DFT results

crystal; space group; system; theory; remark; result
reaction ClF₂(g) + e⁻ → ClF⁻(g) + F(g); -; -; PBE0-D3(BJ)//ωB97X-D3(BJ); not checked against measurements; thermochemical reaction threshold ΔE(0 K) -1.53 eV
transition structure for formation of RhH(CO)₂ and SiCl(CH₃)₃ via gas-phase ligand exchange of RhCl(CO)₂ with SiH(CH₃)₃; -; singlet path, step 2 of 2; ωB97X-D3(BJ); -; "imaginary frequency magnitude 99 cm^-1; rhodium–silicon interatomic distance for the additional bond joining the reactants 2.61 Å; bond order (Mayer) of the additional Rh···Si bonding interaction between the reactants 0.44; sum of Hirshfeld charges on the atoms of the first reactant 0.00 e"
decomposition of SiF₃I* into SiF₃* and I* over the Mo/Si-terminated (110) facet of MoSi₂ in its tetragonal phase; -; -; r2SCAN+rVV10//rev-vdW-DF2; not checked against measurements; energy of reaction with all species adsorbed separately -1.39 eV
amorphous InGaZnO₄; -; "Ga atom (bonded to 4 O; 3.45 Å from the defect) at an O vacancy holding one H (charge -1; as H on metal; the missing O was bonded to 3 In; nearest metals In at 1.9 Å, In at 2.0 Å, In at 2.2 Å, Zn at 3.0 Å and In at 3.1 Å)"; DFT (r2SCAN); "such values missed their lab check; a learned potential made the glass; it may ionize in a larger cell; metals trap two of the electrons, and in HSE06 such forms are almost never as stable as charge +1"; "NQCC C_Q for Ga-71 -22.9 MHz; electric-field-gradient (EFG) asymmetry η 0.28"
pristine rhodium (111) substrate; -; "F atom (bonded to 3 Rh of the surface; one of 2 alike) of reacted XeF2 (split into Xe (on Rh) and 2 × F (on Rh)), coverage 1.01 per nm²"; r2SCAN ΔSCF on r2SCAN+rVV10 geometries; "not checked against measurements; other products may be lower"; "BE(F 1s) + Φ(adsorbate-free surface) − BE(F 1s, F bonded to Xe in XeF₂ gas) -3.48 eV; F 1s binding-energy shift excluding final-state relaxation, relative to F bound to Xe in gaseous XeF₂ and aligned to the vacuum level by adding the adsorbate-free work function -0.03 eV; F 1s core-level shift minus its initial-state part, both relative to F bonded to Xe in gas-phase XeF₂ and with the adsorbate-free surface work function added -3.45 eV"
gold (Au); Fm3̄m; Bi replacing Au at the coherent twin interface with (111) twin plane; RPBE on rescaled r2SCAN geometries (VASP); not checked against measurements; segregation energy at the site closest to the fault plane (negative = bound) -0.058 eV
wz-AlN with a cation-site In concentration of 16.7%; -; (0001) film at -3% biaxial strain, one quasi-random Al40In8N48 cell; r2SCAN+rVV10; -; "density ρ 4.344 g/cc; effective frequency of polar phonons polarised perpendicular to c 674 cm^-1; effective frequency of polar phonons polarised along c 625 cm^-1"
gas-phase ion-pair formation e⁻ + TeH(OSiMe3) → Te(OSiMe3)⁺ + H⁻ + e⁻; -; -; r2SCAN-D4//ωB97X-D3(BJ); not checked against measurements; thermochemical reaction threshold ΔE(0 K) 9.62 eV
the gas-phase dissociative ionization e⁻ + Hf(O)H → HfH + O⁺ + 2 e⁻; -; -; ωB97M-V//ωB97X-D3(BJ); not checked against measurements; thermochemical reaction threshold ΔE(0 K) 21.39 eV
Langmuir–Hinshelwood reaction between MoF₂* and H* giving MoF* and HF* on Mo/N-terminated beta-Mo₂N(001); -; -; harmonic transition-state theory on rev-vdW-DF2; this method missed its lab check on barriers; "base-10 logarithm of the per-site forward rate constant in s⁻¹ at 200 °C and unit coverages -5.2; base-10 logarithm of the per-site forward rate constant in s⁻¹ at 300 °C and unit coverages -1.7; base-10 logarithm of the per-site forward rate constant in s⁻¹ at 400 °C and unit coverages 0.7; log10(k_rev/s⁻¹) at 300 °C, per site at unit coverages 11.8"
clean (110) surface of tungsten; -; "reaction [CH2O]* + Mo(PhEt)2 → [CH2O]Mo(PhEt)* + PhEt (Mo(PhEt)2 = bis(ethylbenzene)molybdenum) at a full inhibitor layer of trimethoxy(propyl)silane (bound by Si(nPr)(OMe)3 → SiC5H13O2* + CH2O* + ½ H2; 2.0 per nm²), 1.48 nm² cell"; r2SCAN+rVV10; not checked against measurements; energy of the separated products relative to the separated reactants 1.23 eV
process GeCl₂(NH₂)(g) + e⁻ → GeCl(NH₂)(g) + Cl⁺(g) + 2e⁻; -; -; B2GP-PLYP-D3(BJ)//ωB97X-D3(BJ); not checked against measurements; thermochemical reaction threshold ΔE(0 K) 14.79 eV
titanium trialuminide (TiAl₃); I4/mmm; Sn-for-Al substitution (Sn_Al), the lowest of the inequivalent sites; DFT (r2SCAN); -; "Bader charge on Sn -1.54 e; local magnetic moment on Sn 0.0 μB; relaxation volume ΔV_rel 6.5 Å3; nearest Sn–Al separation 2.78 Å; nearest Sn–Ti separation 2.88 Å"
β-Si3N4(0001) with 6.0 NH2 and 6.0 NH per nm²; -; "N atom (in C3H9AlNO; bonded to 2 H and Al) of the adsorbed product of the step N-AlMe(OiPr)* + NH3 → N-Al(NH2)(OiPr)* + CH4 (earlier: AlMe2(OiPr) monomer binds at N-H and loses Me as CH4), coverage 0.67 per nm²"; HSE06 ΔSCF on r2SCAN+rVV10 geometries; "not checked against measurements; the product may have lower forms"; N 1s binding energy shift relative to N bonded to 3 H in gas-phase NH₃ -4.04 eV
the gas-phase ion-pair formation e⁻ + Fe(dmbd) → Fe⁻ + dmbd⁺ + e⁻; -; dmbd: 2,3-dimethylbutadiene; r2SCAN-D4//ωB97X-D3(BJ); not checked against measurements; thermochemical reaction threshold ΔE(0 K) 9.24 eV
zinc-blende AlN with charge-compensating vacancies on 4.17% of the cation sublattice and 4.17% of the N sublattice; -; stress-free, Al46N46 cell; DFT (LDA); not checked against measurements; energy above the wurtzite phase 80.4 meV per formula unit
an SnS-type monolayer of SnSe; -; at +4% strain along the armchair axis with the other axis held, relaxed from a polar start; r2SCAN+rVV10; not checked against measurements; "valence band maximum relative to the vacuum above (at 0.80 of the way from Γ to X) -4.831 eV; CBM energy at 0.80 of the distance from Γ to Y, referenced to the top-surface vacuum level -3.311 eV"
a 5-atom Al cluster on Ir(111); -; unreacted with the surface; RPBE; "the same calculation in r2SCAN+rVV10 missed its lab check; a larger cell may hold a lower, longer shape"; energy of the heaped or upright form less the flat-lying form 1.34 eV
gaseous Ru(MeCp)(NH2); -; name: amido(methylcyclopentadienyl)ruthenium; ωB97M-V//ωB97X-D3(BJ); not checked against measurements; "ionisation energy (vertical) 7.00 eV; first adiabatic ionization energy 6.82 eV; AEA 0.19 eV; anion vertical electron detachment energy (VEDE) 0.30 eV"
aqueous cleavage of the Si-H bond of Si(OSiH3)3-H (a cluster model of silicon's native oxide) by OH⁻ with N(CH3)4⁺; -; 3 further explicit waters, etchant at 1 mol/L, its parts already together, associative path; ωB97M-V/C-PCM//B3LYP-D4; this method missed its lab check; Gibbs free energy change from the separated reactants to the product complex at 25 °C -108.0 kJ/mol
clean (0001) surface of ruthenium; -; "reaction Ru(tmm)(CO)3 → Ru(tmm)(CO)2* + CO* (Ru(tmm)(CO)3 = tricarbonyl(trimethylenemethane)ruthenium) at a full inhibitor layer of 1-hexyne (bound by BuCCH → C6H9* + ½ H2; 6.3 per nm²), 1.57 nm² cell, gas at 10 Pa"; transition-state theory on optB88-vdW//r2SCAN+rVV10; "not checked against measurements; from a constrained structure, not a true saddle; the final products' energy is unknown; with estimated vibrations"; "log10 of the net rate per site in s⁻¹ at 150 °C, ignoring competing reactions -88.9; log10 of the net rate per site in s⁻¹ at 250 °C, ignoring competing reactions -72.2; log10 of the net rate per site in s⁻¹ at 350 °C, ignoring competing reactions -60.7"
neutral O atom interacting with a neutral Bi atom in vacuum; -; lowest electronic state found, head-on collision, by centre-of-mass energy; scalar-relativistic PBE0; "not checked against measurements; lacks spin-orbit coupling, which matters here"; "classical turning point at 1 eV 1.533 Å; classical turning point at 3 eV 1.481 Å; classical turning point at 10 eV 1.364 Å; classical turning point at 30 eV 1.199 Å; classical turning point at 100 eV 0.961 Å"
hexagonal rhodium monoboride; -; r2SCAN structure; DFT (PBEsol); -; "G/A (ballistic) across (0001) 0.495 ×10¹⁵ S/m²; G/A (ballistic) across (101̄0) 0.354 ×10¹⁵ S/m²; G/A (ballistic) across (112̄0) 0.361 ×10¹⁵ S/m²; G/A (ballistic) across (101̄1) 0.427 ×10¹⁵ S/m²"
Sb in place of one Si atom in the top plane of the Co/Si-terminated CoSi(100) surface; -; -; r2SCAN+rVV10 on rescaled rev-vdW-DF2 geometries; "the same calculation in rev-vdW-DF2 missed its lab check on pure metals; the slab may have a lower magnetic state; the clean slab may be magnetic"; ΔE_sub (Sb from SbH₃(g) − 3/2 H₂(g), Si to Si(s)) -1.45 eV
hexafluorobutadiene adsorbed on Ge(100)-(2×1), with one H on each dimer atom; -; coverage 0.78 per nm², reacted: C4HF6 (with H from the surface, on Ge), 1 C-F bond opened and 1 C-F bond formed; r2SCAN+rVV10; "not checked against measurements; other products may be lower"; ΔE_ads, reactive, from the gas phase (exothermic < 0) -2.47 eV
Ti-site-substituted BaTiO₃ in the perovskite structure (1 Zr per 8 f.u.); -; stress-free, space group R3m, pseudocubic axes a ≤ b ≤ c; DFT (PBEsol); "the same calculation in r2SCAN+rVV10 missed its lab check; the cell is polar, so this may be a frozen ferroelectric's response"; "soft-mode frequency ωs in the a direction 152 cm^-1; soft-mode frequency along the b axis 152 cm^-1; soft-mode frequency along the c axis 152 cm^-1; soft-mode fraction of the ionic dielectric constant along a 0.13; soft-mode fraction of the ionic dielectric constant along b 0.13; proportion of the ionic dielectric response along c arising from the soft phonon 0.13"
Ca/Hf co-substituted wurtzite AlN with cation-site fractions of 8.33% Ca and 8.33% Hf; -; (0001) film at +1% biaxial strain, one quasi-random Al40Ca4Hf4N48 cell; DFT (LDA); the same calculation in r2SCAN+rVV10 missed its lab check; thickness-extensional coupling factor squared, k_t² 15.4 %
elemental silicon-I; -; As interstitial (Asᵢ), net spin 0 μB at charge +1 and 1 μB at charge 0; HISS; "one vibration describes it poorly; such values missed their lab check"; "Huang–Rhys factor in charge state +1, starting from the geometry of charge state 0 22; effective phonon energy ħΩ in charge state +1, along the +1/0 configuration coordinate 13 meV; Huang–Rhys factor in charge state 0, starting from the geometry of charge state +1 29; effective phonon energy ħΩ in charge state 0, along the +1/0 configuration coordinate 15 meV; PL FWHM (0 K, electron capture, initial charge +1) 0.06 eV; photoluminescence linewidth at 0 K for recombination of a valence-band hole with the defect in charge state 0 0.07 eV"
Hf in place of one Si atom 2.6 Å below the Si-terminated MnP-type RhSi(011) surface; -; axes b < a < c; rev-vdW-DF2; this method missed its lab check on pure metals; substitutional formation energy E_form (Hf supplied by solid hafnium, Si removed to solid silicon) 0.19 eV
acac-release step BH₂OC(CH₃)(CHC(CH₃)(O))* ⟶ acac* + BH₂* at the Cu(111) surface; -; acac: acetylacetonate; optB88-vdW//rev-vdW-DF2; not checked against measurements; energy of reaction with all species adsorbed separately 0.83 eV
gaseous GeMe2Br⁻; -; singlet, anion of: bromodimethylgermanium; ωB97X-D3(BJ); -; "Hirshfeld atomic charge of Ge -0.07 e; Hirshfeld charge on each CH3 ligand -0.26 e; Hirshfeld atomic charge of Br -0.41 e"
tetragonal (P42/nmc) ZrO₂ co-doped with La on 3.12% and Al on 3.12% of the cation sites, with compensating vacancies on 1.56% of the O sites; -; stress-free, one quasi-random Zr30LaAlO63 cell; DFT (r2SCAN); the same calculation in r2SCAN+rVV10 missed its lab check; energy relative to the polar orthorhombic Pca2_1 phase -11.5 meV per formula unit